DFT results

We ran PBEsol on cristobalite-type BPO4 (#82) and found that its elastic constant C33 is 158.8 GPa, its elastic constant C44 is 61.17 GPa, its Poisson's ratio (Hill average) is 0.109, its longitudinal speed of sound in a polycrystal is 7.028 km/s, its transverse speed of sound in a polycrystal is 4.655 km/s and its elastic Debye temperature is 688.3 K.
When delta′-NbN (#194) (under biaxial strain of +1% in the (11-20) plane) is calculated with r2SCAN (remark: without LO-TO splitting), the top optical phonon is 647 cm⁻¹.
When LaRh2Pd4 (#139) is calculated with PBEsol, the resistivity at 300 K is 17.3 μΩ cm.
When AgIn2AsTe2 (#119) is calculated with PET-MAD-S 1.6 (machine-learned potential), the volume is 32.0 Å³ per atom.
When Co3IrGeSi3 (#146) is calculated with PET-OMat-S (machine-learned potential) (remark: without LO-TO splitting), the top optical phonon is 393 cm⁻¹.
We ran vdW-DF on Zr2RuCo3 (#166) (remark: doubtful: it includes the strain energy of another functional's geometry) and found that its energy of formation is -0.32 eV per atom.
When Pb5GeTe6 (C2/m) is calculated with GFN1-xTB (tight binding), the volume is 28.7 Å³ per atom.
We ran rev-vdW-DF2 on B6Sb5P (#157) ([11-20]–[0001] shear strain: +3%) and found that its computed smallest direct gap is 1.131 eV.
We ran PBEsol on NiRh2 (I4/mmm) (on the lattice of IrRh2) and found that its net moment is 0.32 μB per atom.
When VMoS4 (#6) is calculated with HSE06+D3(BJ), the volume is 16.0 Å³ per atom.
We ran LAK on In4AlAs5 (#119) and found that its hole mass (harmonic mean over directions) is 0.147 m_e.
When TaGaSeCl4 (#5) (-3% [100] uniaxial strain, lateral dimensions fixed) is calculated with TM, the computed band gap is 1.66 eV.
When ScY2AlN4 (#10) is calculated with PBEsol, the mean distance from the Y site to its 6 nearest neighbours is 2.362 Å.
When Ti3Ga (#139) is calculated with r2SCAN+D3(BJ)-ATM, the density of states within about 0.2 eV of the Fermi level is 0.843 states/eV per atom and the mean Fermi velocity is 2.719 10⁵ m/s.
We ran PBEsol on CoPt2Ni (#10) (under biaxial strain of +2.4% in the (001) plane) and found that its density of states within about 0.2 eV of the Fermi level is 1.296 states/eV per atom, its mean Fermi velocity is 2.900 10⁵ m/s, its spin polarisation near the Fermi level is -69.82 %, its largest spin moment on one atom is 1.956 μB, its energy relative to the unstrained cell is 21.37 meV/atom and its mean in-plane stress, positive in tension is 10.26 GPa.
When CaNiSi (P4/nmm) is calculated with HSE06, the bulk modulus is 64 GPa.
We ran PBEsol on In2Ga5Sb7 (#160) and found that its energy of formation is -0.09 eV per atom.
We ran r2SCAN on Ru3PtAl4 (#47) and found that its energy of formation is -0.89 eV per atom.
We ran HSE06 on CuBSSe (#9) and found that its computed band gap is 2.37 eV.
When Ni2CuGa (#123) ([110]–[001] shear strain: +4.5%) is calculated with r2SCAN (remark: without LO-TO splitting), the top optical phonon is 289 cm⁻¹.
When SrPbWMoO8 (#82) is calculated with HSE06, the density is 6.476 g/cm³, the mean distance to the nearest neighbour is 1.911 Å, the lattice constant a is 5.459 Å, the lattice constant c is 12.09 Å and the mean distance from the Pb site to its 8 nearest neighbours is 2.641 Å.
We ran r2SCAN on Co2ZnSi (#65) and found that its lattice constant a is 3.821 Å, its lattice constant b is 3.824 Å, its lattice constant c is 5.920 Å, its density is 8.116 g/cm³, its mean distance to the nearest neighbour is 2.371 Å and its mean distance from Si to its 8 nearest neighbours is 2.323 Å.
When ScAsO4 (#88) is calculated with PBEsol, the shear modulus (Hill average) is 77.08 GPa, the Young's modulus (Hill average) is 201.5 GPa, the elastic constant C11 is 334.4 GPa, the elastic constant C12 is 142.8 GPa, the elastic constant C13 is 103.0 GPa and the elastic constant C33 is 235.1 GPa.
We ran optPBE-vdW on In3GaN2SbP (#8) and found that its energy of formation is 0.08 eV per atom.